Simulation summary

Within r2SCAN + T-matrix and Boltzmann transport, a Ni_C center in diamond (C) (defects of charge +2 at 1×10²⁰ cm⁻³, 300 K, single-mode relaxation time approximation, no scattering by free electrons or holes) (remark: this method missed its lab check on dopants that give free carriers) is found to have a ν at 50% cumulative κ_L of 10 THz and a mean free path below which phonons carry 50% of the heat of 270 nm.

An Au_C center in 3C-SiC (defects of charge +1 at 1×10²⁰ cm⁻³, 300 K, single-mode relaxation time approximation, no scattering by free electrons or holes) was studied in HSE06 (partly with r2SCAN force constants) + T-matrix and Boltzmann transport (remark: the same calculation in r2SCAN missed its lab check on dopants that give free carriers; the defect's scattering is probably a little low; rough, as its electronic state depends on the k-points; the force constants are rough), where its ν at 50% cumulative κ_L equals 5.5 THz and its mean free path below which phonons carry 50% of the heat equals 110 nm.

Within PBEsol (partly with r2SCAN force constants) + T-matrix and Boltzmann transport, Au on In's site in bixbyite In2O3 (Ia-3) (S6-symmetric In site, neutral, 1e20 defects/cm³, 300 K, relaxation-time approximation) (remark: the same calculation in r2SCAN missed its lab check) is found to have a ν at 50% cumulative κ_L of 1.4 THz and a mean free path below which phonons carry 50% of the heat of 120 nm.

Within HSE06 (partly with r2SCAN force constants) + T-matrix and Boltzmann transport, a Mg_i center in α-Ga2O3 (defects of charge +2 at 1×10²⁰ cm⁻³, 300 K, single-mode relaxation time approximation, no scattering by free electrons or holes) (remark: the same calculation in r2SCAN missed its lab check on dopants that give free carriers; the defect's scattering is probably a little low) is found to have a ν at 50% cumulative κ_L of 2.3 THz and a mean free path below which phonons carry 50% of the heat of 55 nm.

Within PBEsol (partly with r2SCAN force constants) + T-matrix and Boltzmann transport, a Cu_i center in diamond cubic Si (Fd-3m, cubic) (uncharged, spin moment 1 μ_B per defect, 1e20 defects per cm³, 300 K, single-mode relaxation time approximation) (remark: the same calculation in r2SCAN missed its lab check; leaves out scattering by the defect's spin or reorientation; sensitive to a small gap between the defect's levels) is found to have a ν at 50% cumulative κ_L of 2.4 THz and a mean free path below which phonons carry 50% of the heat of 250 nm.

A Mn_Ge center in Ge-I (defect conc. 1E20/cm³, zero charge, 3 unpaired e⁻, temp. 300 K, relaxation-time approx.) was studied in HSE06 (partly with r2SCAN force constants) + T-matrix and Boltzmann transport (remark: the same calculation in r2SCAN missed its lab check; leaves out scattering by the defect's spin or reorientation; from a small supercell, whose images affect the defect strongly), where its ν at 50% cumulative κ_L equals 0.99 THz and its mean free path below which phonons carry 50% of the heat equals 400 nm.

An As_Te center in ZnTe (F-43m, cubic) (defects of charge -1 at 1×10²⁰ cm⁻³, 300 K, single-mode relaxation time approximation, no scattering by free electrons or holes) was studied in r2SCAN + T-matrix and Boltzmann transport (remark: this method missed its lab check on dopants that give free carriers; the defect's scattering is probably a little low), where its ν at 50% cumulative κ_L equals 0.96 THz and its mean free path below which phonons carry 50% of the heat equals 420 nm.